Computed values

At the PBEsol level, Mn4N in Pm-3m, cubic (+2.4% biaxial (111) strain at constant perpendicular cell length) (remark: doubtful) shows a density of states at the Fermi level of 1.138 states/eV per atom, a spin polarisation near the Fermi level of 60.41 %, a largest spin moment on one atom of 3.199 μB, an energy relative to the unstrained cell of 20.36 meV/atom and a mean in-plane stress, positive in tension of 12.55 GPa. Measurements on unstrained Mn4N (Pm-3m) find an ordered moment of 4 μB (for Mn, corner site).